First-principles data

* GaInSb2 (P4/mmm): SevenNet-0 (machine-learned potential) InSb–GaSb mixing energy (Fm-3m endmembers as reference) 17.60 meV/atom
* Ga3InSb4 (Pm-3m): r2SCAN meta-GGA (remark: doubtful: the cell and its end members may not have kept one structure) InSb–GaSb mixing energy (Fm-3m endmembers as reference) 26.52 meV/atom